Calculated properties

Crystal; Symmetry; Case; Functional; Result
hafnium germanate; Cmmm; +3% biaxial strain in the (001) plane; SevenNet-l3i5 (machine-learned potential); lowest ω_opt(Γ) (< 0 if imaginary) 138.3 cm⁻¹
hexagonal sodium antimonide; -; -; RPBE; lowest ω_opt(Γ) (< 0 if imaginary) 43.86 cm⁻¹
Ca4NSbBr2; I-4m2; -; revPBE+D3(BJ); electron effective mass m* 0.43 m_e
MnFe2Pd4Ni5; Pmm2; -; PET-OMat-S (machine-learned potential); cell volume per atom 12.8 A^3/atom